compound; space group; functional; formation energy [eV per atom]
V2S5; P21/m; rVV10; -0.7
Cd₂Ga₃SiY₆; I4mm; HSE06; -0.6
MgRhSb; F4̄3m; HSE06; -0.7
YAgSSe; R-3m; r²SCAN+SOC; -1.5